DFT results

crystal & space group & experimental value & theory & result \\
\hline
trigonal Au₂CaSrZn₂ & No. 164 & - & r2SCAN meta-GGA & D_calc 7.734 g/cm³; mean distance to the closest neighbouring atom 2.833 angstrom; unit cell dimension a 4.525 angstrom; unit cell dimension c 7.901 angstrom; ⟨d_NN⟩ (Zn site, 3-fold coordination) 2.612 angstrom \\
Ti4ZrRh & P4/mmm & - & r2SCAN meta-GGA & D_calc 6.170 g/cm³; mean distance to the closest neighbouring atom 2.778 angstrom; unit cell dimension a 3.037 angstrom; unit cell dimension c 11.25 angstrom; average Ti-site bond length (first coordination sphere) 2.920 angstrom \\
orthorhombic C₃Hf₂NNb₂ & No. 47 & - & DFT (PBEsol) & D_calc 10.74 g/cm³; mean distance to the closest neighbouring atom 2.220 angstrom; unit cell dimension a 3.197 angstrom; b lattice parameter 4.470 angstrom; unit cell dimension c 6.412 angstrom; ⟨d_NN⟩ (Nb site, 6-fold coordination) 2.256 angstrom \\
orthorhombic B₂Se₄Sr & No. 66 & - & r2SCAN meta-GGA & D_calc 4.423 g/cm³; mean distance to the closest neighbouring atom 2.233 angstrom; unit cell dimension a 5.540 angstrom; b lattice parameter 10.72 angstrom; unit cell dimension c 10.75 angstrom; ⟨d_NN⟩ (Se site, 2-fold coordination) 2.075 angstrom \\
CdGeBi2 & I-42d & - & r2SCAN meta-GGA & D_calc 7.185 g/cm³; mean distance to the closest neighbouring atom 2.797 angstrom; unit cell dimension a 6.623 angstrom; unit cell dimension c 12.71 angstrom; ⟨d_NN⟩ (Ge site, 4-fold coordination) 2.762 angstrom \\
W2C & I4/mcm & W2C (hexagonal close-packed, P63/mmc): density 17.2 g/cm³ (directly measured density) & DFT (PBEsol) & D_calc 17.88 g/cm³; mean distance to the closest neighbouring atom 2.318 angstrom; unit cell dimension a 5.258 angstrom; unit cell dimension c 5.101 angstrom; ⟨d_NN⟩ (C site, 10-fold coordination) 2.365 angstrom \\
monoclinic F₆Na₃Zn & No. 12 & - & DFT (PBEsol) & D_calc 3.225 g/cm³; mean distance to the closest neighbouring atom 2.036 angstrom; unit cell dimension a 9.670 angstrom; b lattice parameter 5.651 angstrom; unit cell dimension c 5.613 angstrom; conventional-cell β 123.5 ° \\
monoclinic CdHg₄SSeTe₃ & No. 8 & - & r2SCAN meta-GGA & D_calc 7.306 g/cm³; mean distance to the closest neighbouring atom 2.701 angstrom; unit cell dimension a 23.36 angstrom; b lattice parameter 4.495 angstrom; unit cell dimension c 6.334 angstrom; conventional-cell β 105.7 ° \\